First-principles data

TaGe2 (space group P6222), (0001) surface, 11.2 Å film by MS2 (remark: doubtful: it includes the strain energy of another functional's geometry) => surface formation energy 2.1 J m⁻²
rock-salt zinc oxide(1 1 0) surface, 9.2 Å thick film by DFT-PBE => surface formation energy 1.4 J m⁻²
m-hafnium oxide(0 0 1) surface, 10.6 Å thick film by DFT-PBE => surface formation energy 1.3 J m⁻²
TiBi<sub>2</sub>AlO<sub>6</sub>(11-20) surface (space group R-3, rhombohedral), 5.5 Å thick film by DFT-PBEsol => surface formation energy 0.6 J m⁻²
3R-copper indium oxide(10-10) surface, 5.8 Å thick film by r²SCAN+D3(BJ) (remark: doubtful: it includes the strain energy of another functional's geometry) => surface formation energy 1.6 J m⁻²
In<sub>2</sub>GaP<sub>2</sub>As(0 1 0) surface (space group Imm2, orthorhombic), 6.1 Å thick film by DFT-PBEsol => surface formation energy 0.8 J m⁻²
Mg<sub>2</sub>SnSiN<sub>4</sub>(1 0 0) surface (space group I-4, tetragonal), 11.8 Å thick film by DFT-PBEsol => surface formation energy 2.9 J m⁻²
Al<sub>2</sub>NP(11-20) surface (space group P3m1, trigonal), 6.9 Å thick film by RPBE+D3 (remark: doubtful: it includes the strain energy of another functional's geometry) => surface formation energy 0.6 J m⁻²
NbMoAs<sub>2</sub>(11-20) surface (space group P-6m2, hexagonal), 6.3 Å thick film by DFT-PBEsol => surface formation energy 1.2 J m⁻²
InGa<sub>5</sub>P<sub>6</sub>(0 1 0) surface (space group Cm, monoclinic), 17.5 Å thick film by DFT-r2SCAN (remark: doubtful: it includes the strain energy of another functional's geometry) => surface formation energy 0.9 J m⁻²
GaAlP<sub>2</sub>(11-20) surface (space group R3m, rhombohedral), 9.7 Å thick film by WC (remark: doubtful: it includes the strain energy of another functional's geometry) => surface formation energy 1.0 J m⁻²
WMoSi<sub>4</sub>(0 1 0) surface (space group P2<sub>1</sub>/m, monoclinic), 4.5 Å thick film by DFT-PBE (remark: doubtful: it includes the strain energy of another functional's geometry) => surface formation energy 2.3 J m⁻²